{"formula": "tungsten mononitride", "sg": "Pm-3m, No. 221", "case": "one F atom captured by the W monovacancy, F with 3 NN W, host N off-site, incl. E_f(V_W) relative to pure W, F uptake from HF giving off H2", "xc": "r²SCAN+rVV10 on rescaled r²SCAN geometries", "remark": "not checked against measurements", "solution energy E_sol excluding zero-point energy [eV]": 2.47, "ZPE-corrected solution energy (ZPE from r2SCAN) [eV]": 2.42}
{"formula": "titanium disilicide", "sg": "Fddd, No. 70", "case": "Ta-for-Si substitution (Ta(Si))", "xc": "optB86b-vdW on r²SCAN geometries", "remark": "not checked against measurements", "dissolution energy of Ta with elemental bulk Ta and Si as reference states [eV]": 1.52}